Simulation summary

a C dangling bond (backed by three C, a C on a Si site of the top layer) near the interface of SiO2 on the polar faces of 4H-SiC (model 4), 0.9 Å into the 4H-SiC from interface 1, the Si face, (0001), of 4H-SiC against SiO2, total charge 0, reaction: C• + H2 → C-H + H; RPBE (remark: one path at one site in one model; the same calculation in HSE06 missed its lab check); forward barrier height 0.60 eV; activation energy of the reverse reaction 0.07 eV; ΔE = E<sub>final</sub> − E<sub>initial</sub> 0.53 eV
O vacancy near the interface of orthorhombic Hf<sub>0.5</sub>Zr<sub>0.5</sub>O<sub>2</sub>(100) on amorphous SiO<sub>2</sub>, 0.3 Å into the orthorhombic Hf0.5Zr0.5O2 from interface 1, total charge 0, reaction: the O vacancy + H2 → 2 H on its cations; r2SCAN (remark: one path at one site in one model; the bonds that change differ from those named; the reactants have a lower arrangement; not checked against measurements); forward barrier height 0.89 eV; ΔE = E<sub>final</sub> − E<sub>initial</sub> -0.83 eV
host O atom near the interface of a-HfO<sub>2</sub> on a-In<sub>3</sub>GaZn<sub>2</sub>O<sub>8</sub>, 1.7 Å into the amorphous In3GaZn2O8 from interface 1, total charge +1, reaction: O-H → H on another O, sought towards the channel's middle; HISS (remark: one path at one site in one model; not checked against measurements); forward barrier height 0.79 eV
a regular Ga-O bond near the interface of amorphous HfO2 on amorphous InGaZn4O7, 2.1 Å into the amorphous InGaZn4O7 from interface 1, total charge 0, reaction: Ga-O + H2 → Ga-H + H-O; HSE06 (remark: one path at one site in one model; not checked against measurements); forward barrier height 0.28 eV
an O vacancy near the interface of amorphous Al2O3 on amorphous InGa3Zn2O8, 1.1 Å into the amorphous InGa3Zn2O8 from interface 1, total charge +2, reaction: H in the O vacancy + H on a nearby anion → the vacancy + H2; HSE06 (remark: one path at one site in one model; the reactants have a lower arrangement; not checked against measurements); forward barrier height 1.20 eV; ΔE = E<sub>final</sub> − E<sub>initial</sub> 0.58 eV
regular In-O bond near the a-HfO<sub>2</sub>/a-In<sub>2</sub>O<sub>3</sub> interface, 0.5 Å into the amorphous In2O3 from interface 1, total charge 0, reaction: among the atoms of In-O + H2, a step that breaks In-O, In-O, In-O, In-O, In-O, In-O and H-H and forms In-O, In-O, In-O, In-H, In-H, In-O, In-O, In-O and O-H; HISS (remark: one path at one site in one model; a more direct path may be much lower; may include a change elsewhere in the stack; not checked against measurements); forward barrier height 0.94 eV; activation energy of the reverse reaction 1.88 eV
V_O near the a-Al<sub>2</sub>O<sub>3</sub>/a-In<sub>3</sub>GaZn<sub>2</sub>O<sub>8</sub> interface, 1.4 Å into the amorphous Al2O3 from interface 2, total charge +1, reaction: H in the O vacancy → the vacancy + H on a nearby anion; r2SCAN (remark: one path at one site in one model; not checked against measurements); forward barrier height 2.01 eV
near-interface Si dangling bond backed by three O, SiO<sub>2</sub> on Si<sub>0.5</sub>Ge<sub>0.5</sub>(001) strained to Si, 3.6 Å into the amorphous SiO2 from interface 2, total charge 0, reaction: Si• + HF → Si-F + H; HSE06 (remark: one path at one site in one model; the released atom ends up bonded, not free; not checked against measurements); forward barrier height 1.09 eV
Si4O5N2 on Si(001), Si dangling bond (backed by three Si, a model of the Pb1 centre) near the interface, 1.0 Å into the Si from interface 2, total charge 0, reaction: Si• + H2 → Si-H + H; LC-ωPBE (remark: one path at one site in one model; the released atom ends up bonded, not free; the same calculation in HSE06 missed its lab check); forward barrier height 1.13 eV; activation energy of the reverse reaction 0.61 eV; ΔE = E<sub>final</sub> − E<sub>initial</sub> 0.53 eV
Si dangling bond with one Ge, one O and one Si neighbour near the interface of HfO<sub>2</sub>/SiO<sub>2</sub> on (001)-oriented Si<sub>0.5</sub>Ge<sub>0.5</sub> strained to Si, 0.4 Å into the Si0.5Ge0.5 from interface 4, the lower (001) face of Si0.5Ge0.5 against SiO2, total charge 0, reaction: Si-H → bare Si + H in a nearby bond; RPBE (remark: one path at one site in one model; the bonds that change differ from those named; the same calculation in HSE06 missed its lab check); forward barrier height 2.52 eV; activation energy of the reverse reaction 0.84 eV; ΔE = E<sub>final</sub> − E<sub>initial</sub> 1.68 eV
Si dangling bond with two Si and one O back bonds near the Si(001)/SiO<sub>2</sub> interface, 1.2 Å into the Si from interface 1, total charge 0, reaction: Si-H + H′2 → Si-H′ + HH′; RPBE (remark: one path at one site in one model; the same calculation in HSE06 missed its lab check); forward barrier height 2.15 eV; activation energy of the reverse reaction 1.34 eV; ΔE = E<sub>final</sub> − E<sub>initial</sub> 0.81 eV
V_O near the a-Al<sub>2</sub>O<sub>3</sub>/a-InGaZnO<sub>4</sub> interface, 6.4 Å into the amorphous InGaZnO4 from interface 1, total charge +1, reaction: H in the O vacancy → the vacancy + H on a nearby anion; HISS (remark: one path at one site in one model; an end point may not be fully relaxed; may include a change elsewhere in the stack; the path dips below its start; not checked against measurements); forward barrier height 1.22 eV
regular Si-O bond near the interface of SiO2 on Si0.75Ge0.25(001) strained to Si, 0.6 Å into the Si0.75Ge0.25 from interface 1, total charge 0, reaction: Si-O + H2 → Si-H + H-O; HSE06 (remark: one path at one site in one model; the reactants have a lower arrangement; not checked against measurements); forward barrier height 2.26 eV; ΔE = E<sub>final</sub> − E<sub>initial</sub> 1.58 eV
near-interface N dangling bond with three Ga back bonds for Si<sub>3</sub>N<sub>4</sub> on polar-oriented Al<sub>0.25</sub>Ga<sub>0.75</sub>N, 0.9 Å into the Al0.25Ga0.75N from interface 2, the N face, (000-1), of Al0.25Ga0.75N against Si3N4, total charge 0, reaction: N-H + H′2 → N-H′ + HH′; HSE06 (remark: one path at one site in one model; an end point may not be fully relaxed; more than one step, with one saddle converged; not checked against measurements); forward barrier height 0.84 eV
O vacancy near the interface of a-Al<sub>2</sub>O<sub>3</sub> on In<sub>2</sub>O<sub>3</sub>(001) in the bixbyite (Ia-3) structure, 0.0 Å into the bixbyite In2O3 from interface 1, total charge +2, reaction: H in the O vacancy + H on a nearby anion → the vacancy + H2; HSE06 (remark: one path at one site in one model; not checked against measurements); forward barrier height 1.36 eV; activation energy of the reverse reaction 0.10 eV; ΔE = E<sub>final</sub> − E<sub>initial</sub> 1.25 eV
an O vacancy near the interface of amorphous SiO2 on amorphous InGaZnO4, 5.9 Å into the amorphous SiO2 from interface 2, total charge 0, reaction: Si-Si + H2 → Si-H + H-Si; HISS (remark: one path at one site in one model; may include a change elsewhere in the stack; not checked against measurements); forward barrier height 2.67 eV; activation energy of the reverse reaction 2.27 eV; ΔE = E<sub>final</sub> − E<sub>initial</sub> 0.40 eV
V_O near the a-HfO<sub>2</sub>/a-Al<sub>2</sub>O<sub>3</sub> interface, 5.0 Å into the amorphous Al2O3 from interface 1, total charge 0, reaction: the O vacancy + H2 → 2 H on its cations; RPBE (remark: one path at one site in one model; may include a change elsewhere in the stack; not checked against measurements); forward barrier height 0.79 eV; activation energy of the reverse reaction 3.78 eV; ΔE = E<sub>final</sub> − E<sub>initial</sub> -3.00 eV
dangling bond on an As atom bonded to one Al, one Ga and one In, near the interface of Al<sub>2</sub>O<sub>3</sub> with As-terminated In<sub>0.5</sub>Ga<sub>0.5</sub>As(001), 1.1 Å into the In0.5Ga0.5As from interface 1, the upper As-terminated (001) face of In0.5Ga0.5As against Al2O3, total charge 0, reaction: As-H → bare As + H in a nearby bond; HSE06 (remark: one path at one site in one model; the bonds that change differ from those named; not checked against measurements); forward barrier height 1.31 eV; activation energy of the reverse reaction 0.48 eV; ΔE = E<sub>final</sub> − E<sub>initial</sub> 0.83 eV
an As dangling bond (backed by two Ga and one Al) near the interface of Al2O3 on As-terminated GaAs(001), 1.0 Å into the GaAs from interface 2, the lower As-terminated (001) face of GaAs against Al2O3, total charge 0, reaction: As• + H2O → As-OH + H; HISS (remark: one path at one site in one model; the released atom ends up bonded, not free; an end point may not be fully relaxed; more than one step, with one saddle converged; the path dips below its start; the reactants have a lower arrangement; not checked against measurements); forward barrier height 1.14 eV
regular Si-O bond near the interface of HfO2/SiO2 on Si0.75Ge0.25(001) strained to Si, 0.5 Å into the amorphous SiO2 from interface 1, the upper (001) face of Si0.75Ge0.25 against SiO2, total charge 0, reaction: Si-O + H2O → Si-OH + H-O; HISS (remark: one path at one site in one model; may include a change elsewhere in the stack; not checked against measurements); forward barrier height 2.84 eV
V_O near the a-La<sub>2</sub>O<sub>3</sub>/a-HfO<sub>2</sub> interface, 0.5 Å into the amorphous La2O3 from interface 1, total charge +1, reaction: H in the O vacancy → the vacancy + H on a nearby anion; HSE06 (remark: one path at one site in one model; not checked against measurements); forward barrier height 3.09 eV; activation energy of the reverse reaction 0.48 eV; ΔE = E<sub>final</sub> − E<sub>initial</sub> 2.61 eV
HfO<sub>2</sub>/SiO<sub>2</sub> stack on Si(110), Si dangling bond (backed by three Si, a centre of the Pb family) near the interface, 0.7 Å into the Si from interface 1, the upper (110) face of Si against SiO2, total charge 0, reaction: Si• + H2 → Si-H + H; HISS (remark: one path at one site in one model; an end point may not be fully relaxed; the same calculation in HSE06 missed its lab check); forward barrier height 0.98 eV; activation energy of the reverse reaction 0.08 eV; ΔE = E<sub>final</sub> − E<sub>initial</sub> 0.90 eV
O vacancy near the interface of Hf<sub>0.5</sub>Zr<sub>0.5</sub>O<sub>2</sub>/SiO<sub>2</sub> on Si(001), 0.1 Å into the amorphous Hf0.5Zr0.5O2 from interface 2, the first interface of SiO2 with Hf0.5Zr0.5O2, total charge 0, reaction: the O vacancy + H2 → 2 H on its cations; HISS (remark: one path at one site in one model; an end point may not be fully relaxed; not checked against measurements); forward barrier height 0.27 eV; activation energy of the reverse reaction 2.27 eV; ΔE = E<sub>final</sub> − E<sub>initial</sub> -2.00 eV
Si dangling bond with two N and one O back bonds near the Si(001)/Si<sub>2</sub>N<sub>2</sub>O interface, 3.5 Å into the amorphous Si2N2O from interface 1, total charge 0, reaction: Si-H + HF → Si-F + H2; HISS (remark: one path at one site in one model; not checked against measurements); forward barrier height 1.64 eV
an O vacancy near the interface of amorphous HfO2 on amorphous InGaZnO4, 6.7 Å into the amorphous InGaZnO4 from interface 2, total charge 0, reaction: the O vacancy + H2 → 2 H on its cations; HSE06 (remark: one path at one site in one model; may include a change elsewhere in the stack; the reactants have a lower arrangement; not checked against measurements); forward barrier height 0.78 eV
V_O near the a-ZrO<sub>2</sub>/a-SiO<sub>2</sub> interface, 2.7 Å into the amorphous ZrO2 from interface 1, total charge +1, reaction: H in the O vacancy → the vacancy + H on a nearby anion; HSE06 (remark: one path at one site in one model; not checked against measurements); forward barrier height 2.80 eV
N dangling bond (backed by two Si) near the interface of Si<sub>3</sub>N<sub>4</sub> on the polar faces of GaN, 5.5 Å into the amorphous Si3N4 from interface 1, the Ga face, (0001), of GaN against Si3N4, total charge 0, reaction: N• + H2 → N-H + H; RPBE (remark: one path at one site in one model; the released atom ends up bonded, not free; the start is hardly a minimum; not checked against measurements); forward barrier height 0.00 eV; ΔE = E<sub>final</sub> − E<sub>initial</sub> -1.02 eV
Si dangling bond with two Si and one O back bonds near the Si(001)/HfO<sub>2</sub> interface, 0.6 Å into the Si from interface 2, the lower (001) face of Si against HfO2, total charge 0, reaction: Si-H → bare Si + H in a nearby bond; HISS (remark: one path at one site in one model; the same calculation in HSE06 missed its lab check); forward barrier height 2.93 eV; activation energy of the reverse reaction 0.61 eV; ΔE = E<sub>final</sub> − E<sub>initial</sub> 2.32 eV
regular Ga-O bond near the interface of Al2O3 on GaN(0001), 0.1 Å into the amorphous Al2O3 from interface 1, the Ga face, (0001), of GaN against Al2O3, total charge 0, reaction: Ga-O + H2 → Ga-H + H-O; HISS (remark: one path at one site in one model; not checked against measurements); forward barrier height 0.92 eV; activation energy of the reverse reaction 0.43 eV; ΔE = E<sub>final</sub> − E<sub>initial</sub> 0.48 eV
unsaturated bond on a Ge atom bonded to three other Ge atoms, close to the interface of Al<sub>2</sub>O<sub>3</sub> on Ge(001), 0.7 Å into the Ge from interface 1, the upper (001) face of Ge against Al2O3, total charge +1, reaction: Ge-H + H on an anion → bare Ge + H2; r2SCAN (remark: one path at one site in one model; an end point may not be fully relaxed; the reactants have a lower arrangement; not checked against measurements); forward barrier height 2.17 eV; ΔE = E<sub>final</sub> − E<sub>initial</sub> 0.79 eV
a Ge dangling bond (backed by two O and one Ge) near the interface of GeO2 on Ge(001) (model 2), 1.1 Å into the amorphous GeO2 from interface 1, total charge +1, reaction: Ge-H + H on an anion → bare Ge + H2; HISS (remark: one path at one site in one model; the bonds that change differ from those named; not checked against measurements); forward barrier height 1.69 eV; activation energy of the reverse reaction 0.66 eV; ΔE = E<sub>final</sub> − E<sub>initial</sub> 1.03 eV